Computed values

| Crystal | Theory | Remark | Result |
|---|---|---|---|
| Pmmn CuTe(001) on Pmn21 Cu2HgSiSe4(010) | r²SCAN+rVV10 | this method failed a lab check: work of separation | work of separation 0.31 J/m² |
| monolayer InSe on TiN(100) | r²SCAN+rVV10 with HSE06 band edges | this method failed a lab check: a barrier's change between two contacts, against spectra | electron barrier -0.126 eV; hole barrier 2.538 eV |
| junction between GaAs0.125P0.4375Sb0.4375 and cadmium sulfide on a (110) InP substrate | HSE06 + spin-orbit coupling | this method failed a lab check: barrier for electrons | electron barrier from the first layer into the second -0.443 eV |
| Fm-3m TaN(100) on Cc Ga2Se3(010) | r²SCAN+rVV10 with HSE06 band edges | this method failed a lab check: a barrier's change between two metals on one substrate | electron barrier 0.81 eV; hole barrier 1.25 eV |
| I-43d Sc4C3(110) on F-43m LiZnP(110) | r²SCAN+rVV10 with HSE06 band edges | - | valence offset (film less substrate) 1.36 eV; conduction offset (film less substrate) 0.48 eV |
| junction between In0.125Al0.4375Ga0.4375Sb and InAs0.125P0.3125Sb0.5625 on a (110) GaSb substrate | HSE06 + spin-orbit coupling | - | electron barrier from the first layer into the second -0.739 eV; hole barrier from the first layer into the second 0.074 eV; calculated first layer's gap 1.008 eV; calculated second layer's gap 0.343 eV |
| Au(111) on Al2O3(100) (β-gallia structure) | r²SCAN+rVV10 | - | spacing 2.98 Å |
| cobalt aluminide on a H-terminated diamond(110) substrate | r²SCAN with HSE06 band edges | this method failed its lab check | electron barrier 4.91 eV; hole barrier 0.38 eV |
| fcc palladium(100) on a hexagonal actinium chloride (10-11) substrate | r²SCAN+rVV10 | - | shortest distance across 2.45 Å; interface dipole 0.01 eV |
| Pm-3m FeCo(110) on Im-3m Mo(110) | r²SCAN+rVV10 | - | work of separation 5.09 J/m²; shortest distance across 2.55 Å; contact potential 0.51 eV |
| bcc molybdenum(111) on a trigonal SrGeTeO6(11-22) substrate | r²SCAN+rVV10 | - | shortest distance across 2.01 Å; interface dipole -0.17 eV |
| scandium(0001)/barium fluoride (111) interface | r²SCAN+rVV10 with HSE06 band edges | - | electron barrier 1.64 eV |
| Imm2 Cu2GeTe3(010) on I4/mmm SrGa4(101) | r²SCAN+rVV10 | - | work of separation 1.39 J/m²; shortest distance across 2.48 Å; contact potential 0.60 eV |
| lithium(110)/ZrO2-terminated barium zirconate (001) interface | r²SCAN+rVV10 | this method failed a lab check: a work of adhesion's change between two substrates | work of separation 1.13 J/m²; work of adhesion (at most twice the metal's surface energy) 1.10 J/m²; contact angle 0 degrees |
| orthorhombic AlGaN2(010) [wurtzite (10-10)]/cubic barium sulfide (100) stack | r²SCAN+rVV10 with HSE06 band edges | - | valence offset (film less substrate) -0.42 eV; conduction offset (film less substrate) 0.90 eV |
| P-6m2 MoP(0001) on I4/mmm Mn3Ga(001) | r²SCAN+rVV10 | - | work of separation 4.89 J/m²; shortest distance across 2.53 Å; contact potential -0.03 eV |
| palladium(001)/lanthanum indate (100) interface | r²SCAN+rVV10 | - | spacing 1.65 Å |
| Rh2Sb on a gallium nitride (000-1) substrate | r2SCAN meta-GGA | - | interface energy 1.28 J/m² |
| CaPb3 on an O-terminated diamond(111) substrate | r2SCAN meta-GGA | - | interface energy -2.45 J/m² |
| I4/mcm Hf2Ge(101) on Ima2 Ca2Ga2O5(110) | r²SCAN+rVV10 | - | shortest distance across 2.00 Å; interface dipole 1.14 eV |
| F-43m ZnSe(110) on P-4m2 Ga2AsP(100) [zincblende (110)], fit 3 | r²SCAN+rVV10 with HSE06 band edges | this method missed its lab check | valence offset (film less substrate) -0.87 eV; conduction offset (film less substrate) -0.29 eV |
| TiPdGe on a zinc telluride (001) substrate | r2SCAN meta-GGA | - | interface energy 0.96 J/m² |
| TaNi3 on AlGaN2(0001) | r²SCAN with HSE06 band edges | this method failed its lab check | electron barrier 1.46 eV; hole barrier 2.73 eV |
| Co(0001) on HfO2(101) (tetragonal zirconia structure) | r²SCAN+rVV10 | - | spacing 1.61 Å |